First-principles data

compound; space group; system; theory; surface energy γ [J m⁻²]
L12 ZrRh₃(111) slab; -; -; DFT-r2SCAN; 2.26
trigonal Li₆Zn₂P(101̄3) slab; P3̄m1, No. 164; -; DFT-r2SCAN; 0.76
orthorhombic Zr₃Ni₂Si₃(001) slab; Cmcm, No. 63; without spin polarization; DFT-r2SCAN; 2.08
LiCu3AlSbO6; P6322; (11-20) surface; DFT-r2SCAN; 1.08